{"formula": "Zr2Au2In", "sg": "P4_2/mnm", "xc": "DFT (r2SCAN)", "mass density [g/cm^3]": 11.29, "mean nearest-neighbour (NN) spacing [Å]": 2.825, "unit-cell parameter a [Å]": 7.577, "c-axis length [Å]": 7.085, "mean bond length at the Zr site for 14-fold coordination [Å]": 3.202}
{"formula": "Cd6S5Se", "sg": "P2/m", "xc": "DFT (PBEsol)", "average DOS within approximately ±0.4 eV of the Fermi level [states/eV per atom]": 0.202}
{"formula": "InGa4P2As3", "sg": "I-4m2", "case": "neutral antisite P on the Ga sublattice (next to 4 As), cell size N_atoms = 50", "xc": "DFT (PBEsol)", "calculated largest E_g near the Fermi energy [eV]": 0.314, "calculated energy gap between occupied and unoccupied states [eV]": 0.249}
{"formula": "Ca2Pd6Ga", "sg": "C2/m", "xc": "PET-MAD-S 1.6 (machine-learned potential)", "arithmetic mean of the Voigt and Reuss shear moduli [GPa]": 34.28, "Hill-averaged Young's modulus [GPa]": 92.71, "isotropic Poisson ratio (VRH)": 0.352, "polycrystalline longitudinal sound velocity [km s⁻¹]": 4.321, "transverse elastic wave velocity in the polycrystal [km s⁻¹]": 2.063, "Debye temperature from elastic constants [K]": 263.3}
{"formula": "HgI2", "case": "2D slab", "xc": "HSEsol", "ionization potential [eV]": 7.01}
{"formula": "Nb20LiGa15", "sg": "Amm2", "xc": "DFT (r2SCAN)", "average DOS within approximately ±0.4 eV of the Fermi level [states/eV per atom]": 0.490}
{"formula": "ScAgP2Se6", "sg": "P-31c", "case": "2D slab, 1 layer thick", "xc": "r2SCAN+D3(BJ)-ATM", "ionization potential [eV]": 5.93}
{"formula": "NiBiF5", "sg": "C2/c", "case": "O-for-F substitution (site 1 of 3), 1 of 20 replaced", "xc": "hybrid DFT (HSE06)", "remark": "not the ground state", "substitution energy E_sub [eV]": 3.19}
{"formula": "PdIn2", "sg": "Fm-3m", "case": "(111) slab, 14.7-Å-thick slab", "xc": "DFT (PBEsol)", "calculated bandgap energy [eV]": 0.00}
{"formula": "K3SiTe3", "sg": "C2/m", "xc": "HSEsol", "calculated largest E_g near the Fermi energy [eV]": 2.644, "calculated energy gap between occupied and unoccupied states [eV]": 2.644}
{"formula": "TiTaW2", "sg": "P4mm", "case": "neutral antisite W on the Ti sublattice, cell size N_atoms = 32", "xc": "hybrid DFT (HSE06)", "average DOS within approximately ±0.4 eV of the Fermi level [states/eV per atom]": 0.811}
{"formula": "In5Al2N3As4", "sg": "R3m", "case": "Zn substituting for In (site 5 of 5), 1 in 15", "xc": "DFT (r2SCAN)", "average DOS within approximately ±0.4 eV of the Fermi level [states/eV per atom]": 0.087}
{"formula": "V3W3Mo", "sg": "P-1", "case": "(010) slab, 12.6-Å-thick slab", "xc": "hybrid DFT (HSE06)", "remark": "doubtful: it includes the strain energy of another functional's geometry", "surface energy [J/m2]": 3.64}
{"formula": "AuCu3", "sg": "Pmmm", "xc": "r2SCAN+rVV10+SOC", "average DOS within approximately ±0.2 eV of the Fermi level [states/eV per atom]": 0.285, "average band velocity magnitude at E_F [10⁵ m/s]": 9.562}
{"formula": "Cu2InAlS4", "sg": "I-42m", "xc": "DFT (PBEsol)", "formation energy from the elements [eV/atom]": -0.68}
{"formula": "CaMnF6", "sg": "C2/m", "case": "(100) slab, 3.9-Å-thick slab", "xc": "DFT (PBEsol)", "electron affinity [eV]": 5.71}
{"formula": "SrPt4Ga2", "sg": "P4_2/mnm", "case": "(001) slab, 10.0-Å-thick slab", "xc": "r2SCAN+SOC", "remark": "doubtful: it includes the strain energy of another functional's geometry", "surface energy [J/m2]": 1.49}
{"formula": "LaBiO3", "sg": "Pnma", "xc": "BEEF-vdW", "remark": "doubtful", "average electron effective mass [m_0]": 1.05}
{"formula": "KCrS2", "sg": "R3m", "case": "Pb-for-Cr substitution, 1 of 7 replaced", "xc": "MGGAC", "net magnetic moment of the simulation cell (spin only) [Bohr magnetons]": 17.01, "largest local magnetic moment (spin contribution) [Bohr magnetons]": 3.050}
{"formula": "TiCrC2", "sg": "P6_3/mmc", "case": "Si-for-C substitution, 1 of 16 replaced", "xc": "vdW-DF3-opt1", "remark": "doubtful: it includes the strain energy of another functional's geometry", "substitution energy E_sub [eV]": 2.76}
{"formula": "Hf2SnS5Se", "sg": "P3m1", "case": "P-for-Se substitution, 1 of 4 replaced", "xc": "mBEEF", "remark": "doubtful: it includes the strain energy of another functional's geometry", "substitution energy E_sub [eV]": 2.49}
{"formula": "Cs4RbCuSb2", "sg": "R-3m", "xc": "DFT (r2SCAN)", "harmonic average of the effective mass of holes over crystal directions [m_0]": 1.041}
{"formula": "MoIr3", "sg": "P6_3/mmc", "case": "Au-for-Ir substitution, 1 of 18 replaced", "xc": "DFT (r2SCAN)", "unit-cell parameter a [Å]": 5.516, "c-axis length [Å]": 4.406, "average of the 12 shortest interatomic distances from the doping site [Å]": 2.772, "volume change per atom [%]": 0.874}
{"formula": "Au7Cd2Ag", "sg": "Cm", "xc": "PET-MAD-S 1.6 (machine-learned potential)", "B_0 [GPa]": 107}
{"formula": "BaBr2F8", "sg": "I-4", "case": "O-for-F substitution (site 2 of 4), 1 of 32 replaced", "xc": "MS1", "remark": "doubtful: it includes the strain energy of another functional's geometry", "substitution energy E_sub [eV]": 2.14}
{"formula": "Na2SrSnI6", "sg": "R3", "case": "neutral Sr vacancy, 40-atom cell, from the pure elements", "xc": "hybrid DFT (HSE06)", "remark": "doubtful: it includes the strain energy of another functional's geometry", "formation energy [eV]": 6.52}
{"formula": "In4NPAs2", "sg": "Pm", "case": "Cd-for-In substitution (site 1 of 4), 1 of 16 replaced", "xc": "vdW-DF2", "substitution energy E_sub [eV]": 0.64}
{"formula": "Au4Ag3In2", "sg": "C2/m", "xc": "DFT (PBEsol)", "average DOS within approximately ±0.4 eV of the Fermi level [states/eV per atom]": 0.298}
{"formula": "AlB2", "sg": "P6/mmm", "case": "O-for-B substitution, 2.08% O doping", "xc": "DFT (PBEsol)", "average DOS within approximately ±0.4 eV of the Fermi level [states/eV per atom]": 0.129}
{"formula": "InGa6As7", "sg": "R3", "case": "Bi-for-As substitution (site 2 of 3), 1 of 14 replaced", "xc": "B1WC", "calculated largest E_g near the Fermi energy [eV]": 0.785, "calculated energy gap between occupied and unoccupied states [eV]": 0.785}
{"formula": "La2Cu9Mn3P7", "sg": "P-6", "case": "Te-for-P substitution (next to 3 Cu and 6 Mn), 1 of 14 replaced", "xc": "PBEsol+DMFT", "remark": "not the ground state", "largest long-lived d-shell local moment in the paramagnetic state [Bohr magnetons]": 3.720, "highest instantaneous on-site magnetic moment of the d electrons [Bohr magnetons]": 3.825}
{"formula": "inverse Heusler Mn2CoGa", "sg": "F-43m", "case": "Al-for-Co substitution, 1 of 8 replaced", "xc": "DFT (r2SCAN)", "remark": "doubtful", "substitution energy E_sub [eV]": 0.58}